First-principles data

| crystal | space group | functional | result |
|---|---|---|---|
| Ce2 Cl2 Si1 | R-3m | r2SCAN+rVV10 | ab-plane effective electron mass 0.37 mₑ; m_e* along c 2.7 mₑ |
| O13 Sb6 | Imm2 | DFT-r2SCAN | m_e* along a 0.39 mₑ; m_e* along c 0.54 mₑ; b-axis electron effective mass 0.66 mₑ |
| CsRbMgF4 | I4mm | DFT-r2SCAN | ab-plane effective electron mass 0.51 mₑ; m_e* along c 0.50 mₑ |
| Mo1 N3 Y1 | P2₁/m | DFT-r2SCAN | b-axis electron effective mass 0.70 mₑ; effective mass of electrons at an angle of 20° to the normal of the (100) plane 0.93 mₑ; electron effective mass at 20° from the c axis 1.9 mₑ |